First-principles data

Formula, Symmetry, Case, Functional, Electron affinity χ [eV]
monoclinic RbVP₂S₇(001) surface, "C2, #5", "top layer a half layer of Rb, then S, from the bulk band edges", HSE, 2.64